crystal  space group  system  functional  formation energy from the elements [eV per atom]
rhombohedral Hf₃S₈Sn₂  R3̄m  -  PBE  -1.22
rhombohedral B₂FeO₆Y  R3̄  -  PBE  -2.42
perovskite CdCsF₃  -  -  r²SCAN+rVV10  -2.78
tetragonal Re₅V₄W₃  P4/mmm  -  r2SCAN  -0.28
BaAl2Si2  I4/mmm  -  r2SCAN  -0.36
orthorhombic B₂Co₃La  Cmcm  -  r2SCAN  -0.28
tetragonal FLiNa₄O₈S₂  I4̄  -  HSE06  -2.00
monoclinic ScTe₇Th₂  P2₁/m  spin-restricted  r²SCAN+rVV10  -1.23
NaTa2H7  Cmcm  -  PBE  -0.16
orthorhombic Al₂CdMoZr₃  Pmmm  -  r2SCAN  -0.28
trigonal ClMg₂N  P3m1  -  r2SCAN  -1.37
tetragonal AgAuTi₆  P4/mmm  spin-restricted  r2SCAN  0.06